Simulation summary

4H-SiC, pair made of a C vacancy and a Ge dopant on a Si site (VC–GeSi), 4H polytype, charge +1, spin 1/2, on the hexagonal site of Si and the quasi-cubic site of C, about Cs symmetry, nucleus: C with 4 Si at 1.85 to 1.89 Å, 1.85 Å from the atom with the most spin, mean of 2 alike
functional: DD-PBE0 on HSE06 geometries
isotropic ¹³C hyperfine coupling constant: 14.5 MHz
¹³C anisotropic hyperfine parameter b (A∥ = a + 2b): 3.01 MHz
Voronoi atomic spin population ρ: 0.030 electrons